Relaxed structures from a DFT study of the reaction TiCpCl3* → TiCpCl2* + Cl* on Al-terminated γ-TiAl(110) precovered with 19.0 Ti per nm²

They can include metastable forms and reference structures, such as a clean host or a free molecule. Learned potentials proposed many of the starting structures, and made any amorphous part.

A slab (Al48Ti62), relaxed in rev-vdW-DF2 with the first 48 atoms held:
110
Lattice="12.1905 0 0 -4.0635 11.2331 0 0 0 30" pbc="T T F"
Al 0 1.404 6
Al 4.064 1.404 6
Al 8.127 1.404 6
Al 0 4.212 6
Al 4.064 4.212 6
Al 8.127 4.212 6
Al 0 7.021 6
Al 4.064 7.021 6
Al 8.127 7.021 6
Al 0 9.829 6
Al 4.064 9.829 6
Al 8.127 9.829 6
Ti 2.032 0 7.404
Ti 6.095 0 7.404
Ti 10.159 0 7.404
Ti 2.032 2.808 7.404
Ti 6.095 2.808 7.404
Ti 10.159 2.808 7.404
Ti -2.032 5.617 7.404
Ti 2.032 5.617 7.404
Ti 6.095 5.617 7.404
Ti -2.032 8.425 7.404
Ti 2.032 8.425 7.404
Ti 6.095 8.425 7.404
Al 0 1.404 8.808
Al 4.064 1.404 8.808
Al 8.127 1.404 8.808
Al 0 4.212 8.808
Al 4.064 4.212 8.808
Al 8.127 4.212 8.808
Al 0 7.021 8.808
Al 4.064 7.021 8.808
Al 8.127 7.021 8.808
Al 0 9.829 8.808
Al 4.064 9.829 8.808
Al 8.127 9.829 8.808
Ti 2.032 0 10.212
Ti 6.095 0 10.212
Ti 10.159 0 10.212
Ti 2.032 2.808 10.212
Ti 6.095 2.808 10.212
Ti 10.159 2.808 10.212
Ti -2.032 5.617 10.212
Ti 2.032 5.617 10.212
Ti 6.095 5.617 10.212
Ti -2.032 8.425 10.212
Ti 2.032 8.425 10.212
Ti 6.095 8.425 10.212
Al 0 1.402 11.615
Al 4.066 1.402 11.613
Al 8.124 1.399 11.604
Al -0.001 4.211 11.613
Al 4.065 4.215 11.613
Al 8.127 4.213 11.603
Al -0.002 7.023 11.613
Al 4.063 7.024 11.616
Al 8.13 7.026 11.604
Al 0 9.829 11.621
Al 4.059 9.821 11.617
Al 8.131 9.838 11.617
Ti 2.042 0.01 13.006
Ti 2.036 2.809 12.988
Ti 6.099 2.814 12.97
Ti 10.152 2.81 12.972
Ti 2.028 5.617 12.988
Ti 6.102 5.616 12.972
Ti 10.155 5.611 12.969
Ti -2.034 8.441 12.981
Ti 2.021 8.415 13.006
Ti 6.107 8.434 12.982
Ti 2.034 11.218 12.981
Ti 6.084 11.226 12.982
Al -0.028 1.402 14.45
Al 4.102 1.401 14.446
Al 8.117 1.392 14.417
Al 8.127 4.214 14.413
Al -0.038 7.025 14.446
Al 4.092 7.024 14.45
Al 8.137 7.035 14.417
Al -0.028 4.21 14.472
Al 4.092 4.217 14.472
Al 0 9.83 14.499
Al 4.058 9.795 14.471
Al 8.132 9.865 14.472
Ti 2.042 2.815 15.739
Ti 2.022 5.613 15.738
Ti 6.165 2.813 15.78
Ti 10.083 2.814 15.774
Ti 6.171 5.614 15.774
Ti 10.09 5.615 15.78
Ti 6.146 8.44 15.795
Ti -2.066 8.475 15.796
Ti 2.066 11.186 15.796
Ti 6.045 11.221 15.795
Ti 2.052 0.059 15.866
Ti 2.011 8.369 15.867
Ti 8.117 1.393 17.209
Ti 8.128 4.214 17.246
Ti 8.137 7.034 17.209
Ti 4.437 1.442 17.311
Ti -0.38 1.452 17.304
Ti 0.301 4.212 17.331
Ti 3.761 4.22 17.331
Ti -0.374 6.987 17.311
Ti 4.444 6.977 17.304
Ti 3.988 9.737 17.284
Ti 0 9.831 17.314
Ti 8.2 9.924 17.284
Ti 2.037 1.694 18.122
Ti 2.027 6.729 18.121
